formula  functional  remark  energy of a form that breaks surface bonds, relative to the lowest intact form [eV]
Ru_4 on NH-terminated TiN(111), NH filling every site of the next N layer  r2SCAN+rVV10  an idealized termination; this method missed its lab check; reactions weren't searched for, so a lower one may exist  -2.24
a 4-atom Rh cluster on bare TiC(100)  r2SCAN+rVV10  this method missed its lab check; reactions weren't searched for, so a lower one may exist  -0.23
5-atom iridium cluster supported on bare β-Mo2N(001)  PBEsol  the same calculation in r2SCAN+rVV10 missed its lab check; reactions weren't searched for, so a lower one may exist  -1.61
tantalum cluster (n = 4) on a bare TaN(100) substrate in the distorted cubic phase  PBEsol  a soft, vacancy-free slab, unlike the real crystal; the same calculation in r2SCAN+rVV10 missed its lab check; reactions weren't searched for, so a lower one may exist  -0.57
4-atom Mo nucleus on an Al(111) substrate  r2SCAN+rVV10  this method missed its lab check; reactions weren't searched for, so a lower one may exist  -3.39
a 6-atom Ta cluster on monolayer 1T-HfS2  r2SCAN+rVV10  this method missed its lab check; reactions weren't searched for, so a lower one may exist  -1.80
Mo_2 on Ru(0001)-(2×2)-O (0.25 ML, hcp sites)  r2SCAN+rVV10  the slab's magnetism may be an artefact; this method missed its lab check; reactions weren't searched for, so a lower one may exist  -3.58
Ir_3 adsorbed on F-covered α-cristobalite SiO2(101) (4.9 F/nm²)  r2SCAN+rVV10  this method missed its lab check; reactions weren't searched for, so a lower one may exist  -0.88
Cu_6 cluster on H-terminated 4H-SiC(0001) (one H per top-layer Si atom)  r2SCAN+rVV10  this method missed its lab check; reactions weren't searched for, so a lower one may exist  -1.52
2-atom tantalum nucleus on the surface of monolayer MoS2  r2SCAN+rVV10  this method missed its lab check; reactions weren't searched for, so a lower one may exist  -4.10
a 6-atom Cu cluster on Si(110), with one H on each top Si atom  r2SCAN+rVV10  this method missed its lab check; reactions weren't searched for, so a lower one may exist  -3.54
W_2/1T-PtSe2 (monolayer)  r2SCAN+rVV10  this method missed its lab check; reactions weren't searched for, so a lower one may exist  -5.69
2-atom W cluster on hydroxylated α-Al2O3(0001), with 15.3 bridging OH per nm²  r2SCAN+rVV10  this method missed its lab check; reactions weren't searched for, so a lower one may exist  -1.53
Ti 4-atom cluster on the bare (001) face of tetragonal W2N (β-Mo2N-type)  PBEsol  the surface is metastable, as it has a lower form; the same calculation in r2SCAN+rVV10 missed its lab check; reactions weren't searched for, so a lower one may exist  -0.82
3-atom In cluster on bare NiSi(010), in the setting Pnma, whose b is the shortest axis  r2SCAN+rVV10  the thin slab distorts; the surface is metastable, as it has a lower form; this method missed its lab check; reactions weren't searched for, so a lower one may exist  0.00
4-atom Mo nucleus on a Ti(0001) substrate  PBEsol  the slab's magnetism may be an artefact; the same calculation in r2SCAN+rVV10 missed its lab check; reactions weren't searched for, so a lower one may exist  -0.26